First-principles data

r²SCAN+rVV10//rev-vdW-DF2 run on adlayer of atomic N on N-terminated ε-TaN(10-11), lateral cell area: 1.12 nm² (remark: not checked against measurements; the surface itself rearranges; lies above a mixture of thinner and denser layers in rev-vdW-DF2) finished: mean formation energy per adsorbate (8.0 per nm², against N2(g)) = -0.30 eV, mean formation energy per adsorbate (8.9 per nm², against N2(g)) = -0.19 eV
r²SCAN+rVV10//rev-vdW-DF2 run on adlayer of atomic Rh on Rh(111), lateral cell area: 1.01 nm² (remark: not checked against measurements; the slab's lower magnetic state isn't used) finished: mean formation energy per adsorbate (1.0 per nm², against Rh(s)) = 1.62 eV, mean formation energy per adsorbate (15.9 per nm², against Rh(s)) = 0.00 eV